Simulation summary

r2SCAN meta-GGA gives EuFrO$_{2}$ (space group P6$_{3}$/mmc, #194) an electron DOS effective mass of 3.7 m₀, an electron effective density of states (Nc) at room temperature of 1.8e+20 per cm³, an E(next same-spin CB) − E(lowest CB) of 0.00 eV, a spin splitting between the conduction band edges of 2.20 eV, an effective mass of holes of 2.5 m₀ and a hole DOS effective mass of 4.3 m₀. r2SCAN meta-GGA gives Ag$_{2}$AuLa$_{5}$ (space group I4/mcm, #140) an average Bader volume of La of 28.7 Å^3, an average Bader volume of Ag of 31.0 Å^3 and an average Bader volume of Au of 38.0 Å^3. HSE06 hybrid DFT predicts that C$_{12}$H$_{10}$CoN$_{8}$ (space group P$\bar{1}$, #2) has a calculated minimum direct energy gap of 2.79 eV. r2SCAN meta-GGA predicts that LiYbSb (space group Pnma) has an absorption cross section per unit volume of a small sphere in water from 400 to 700 nm of 5.3 μm²/μm³ and an absorption cross section per unit volume of a small sphere in water from 700 to 1350 nm of 4.2 μm²/μm³. r²SCAN shifted to the HSE06 gap gives H$_{5}$Li$_{2}$Mn (space group Pmn2$_{1}$, #31) a calculated E$_{onset}$ − E$_{g}$ of 0.04 eV, an absorption threshold for vertical transitions at α = 10 μm⁻¹ of 1.52 eV, a 589 nm absorption coefficient due to k-conserving transitions of 38 per μm and an ideal PCE at 0.5 μm absorber thickness (direct transitions only) of 30.9 %. r2SCAN meta-GGA gives Ni$_{5}$Pd (space group Pmmn, #59) a formation enthalpy of 0.03 eV atom⁻¹. r2SCAN meta-GGA gives Ge$_{6}$La$_{2}$Rh (space group P$\bar{3}$m1, #164) a L* of 82, a CIELAB red-green coordinate a* of -2, a colour coordinate b* of 1 and a colour coordinate C* (CIELAB) of 2. r2SCAN meta-GGA predicts that Ba$_{2}$O$_{6}$SnTa (space group I4/m, #87) has an ε$_{2}$ at 0.5 eV excluding the intraband (Drude) term of 0.00, an ε$_{2}$ at 0.75 eV excluding the intraband (Drude) term of 0.00, an ε$_{2}$ at 1 eV excluding the intraband (Drude) term of 0.00, an ε$_{2}$ at 1.25 eV excluding the intraband (Drude) term of 0.00, an ε$_{2}$ at 1.5 eV excluding the intraband (Drude) term of 0.29 and an ε$_{2}$ at 2 eV excluding the intraband (Drude) term of 0.37. r2SCAN meta-GGA predicts that Au$_{6}$CuMn$_{2}$ (space group P4$_{2}$/mnm, #136) has a net spin moment of 0.96 μ_B/atom. r²SCAN with spin–orbit coupling gives Fr2YAgCl6 (space group Fm-3m) a spin-orbit-induced spin splitting in the valence band of 0.00 meV, a valence-band spin-splitting constant of 0.00 eV Å, a conduction band spin-splitting energy of 0.00 meV and a CB spin-splitting coefficient α of 0.00 eV Å. r2SCAN meta-GGA gives La$_{8}$PdRh$_{5}$ (space group I$\bar{4}$, #82) a (ρλ)_max (worst transport axis) of 29.4 ×10⁻¹⁶ Ω m². r2SCAN meta-GGA predicts that C$_{2}$Nb$_{2}$Ta (space group Immm, #71) has a Nb quadrupolar coupling magnitude of 31.6 MHz, a highest-frequency Nb NQR line of 5.21 MHz, a zz component of the C electric-field-gradient tensor in its principal axis system of 0.43 ×10²¹ V/m² and a C-site field-gradient asymmetry parameter of 0.35.